## barium aluminum telluride BaAl2Te4 (space group P4/nbm), (100) surface, 8.4 Å thin film
r²SCAN results
CBM depth below vacuum: 3.29 eV

## AuHS (space group Aem2), sheet, 3 layers
optB88-vdW results
CBM depth below vacuum: 2.76 eV

## CdSbI (space group P2_1/m), two-dimensional crystal, 1-layer
LDA results
CBM depth below vacuum: 4.87 eV

## (110) MgGeN2 surface (space group I-42d), 8.3 Å thin film
LDA results
CBM depth below vacuum: 3.64 eV

## (100) Si4CGe3 surface (space group I-42m), 7.9 Å thin film
r2SCAN+SOC results
CBM depth below vacuum: 4.87 eV

## (010) CdHg4SSe4 surface (space group Imm2), 8.6 Å thin film
GGA-PBEsol results
CBM depth below vacuum: 4.73 eV

## (010) SrSiO3 surface (space group Pna2_1), 5.6 Å thin film
LDA results
CBM depth below vacuum: 1.12 eV

## indium hafnium selenide In2HfSe3 (space group P2_1/m), two-dimensional crystal, thickness of 2 layers
N12 results
CBM depth below vacuum: 3.35 eV

## (11-20) In3Ga2As4Sb surface (space group R3m), 6.4 Å thin film
r²SCAN results
CBM depth below vacuum: 4.48 eV

## Mg2STe (space group R3m), (11-20) surface, 8.5 Å film
WC results
CBM depth below vacuum: 3.42 eV

## BaRhO6I (space group P312), (11-20) surface, 10.5 Å film
GGA-PBEsol results
CBM depth below vacuum: 4.70 eV

## (001) perovskite YScO3 surface, 10.8 Å thin film
GGA-PBEsol results
CBM depth below vacuum: 2.04 eV

## (10-11) Rb2Sb2Al2O7 surface (space group P-3m1), 12.7 Å thin film
r²SCAN results
CBM depth below vacuum: 2.47 eV

## (010) MgHg4SeTe4 surface (space group Imm2), 9.1 Å thin film
GGA-PBEsol results
CBM depth below vacuum: 4.43 eV

## potassium vanadium oxide K3VO4 (space group I-42m), (100) surface, 8.3 Å thin film
HSE06 results
CBM depth below vacuum: 1.94 eV

## sodium copper zirconium sulfide Na2Cu2ZrS4 (space group C2/m), (001) surface, 6.5 Å thin film
mBEEF results
CBM depth below vacuum: 2.52 eV

## ZrSnS4 (space group Pmc21), sheet, 1 layer
HSE06+D3 results
CBM depth below vacuum: 6.06 eV

## HfSn2S2Se4 (space group C2/m), two-dimensional crystal, 1-layer
r2SCAN+D3(BJ) results
CBM depth below vacuum: 5.52 eV

## (100) K2NaTiOF5 surface (space group I4mm), 11.7 Å thin film
HSE06 results
CBM depth below vacuum: 2.05 eV

## (11-20) Ca3SeC3 surface (space group P-6m2), 8.1 Å thin film
HSE06 results
CBM depth below vacuum: 1.98 eV

## (11-20) SrBeAsH surface (space group P3m1), 4.0 Å thin film
MS-B86bl results
CBM depth below vacuum: 2.12 eV

## (100) In2GaP2As surface (space group I-4m2), 6.1 Å thin film
HSE06 results
CBM depth below vacuum: 4.54 eV

## tetragonal YNbO4 (space group I41/a), (001) surface, 8.2 Å film
HSE06 results
CBM depth below vacuum: 2.94 eV

## cesium lanthanum telluride CsLaTe2 (space group R-3m), (11-20) surface, 14.1 Å thin film
HSE06 results
CBM depth below vacuum: 2.41 eV